Simulation summary

| Formula | Space group | System | Functional | Remark | Result |
|---|---|---|---|---|---|
| ZrGaAl2 | I4/mmm | P = 5 GPa | MACE-MPA-0 (machine-learned potential) | without LO-TO splitting | highest optical phonon frequency at Γ 306 1/cm |
| HfSeH2 | R3m | (0001) biaxial strain, ε = -1.5% | hybrid DFT (HSE06) | - | atomic volume 11.6 A^3/atom |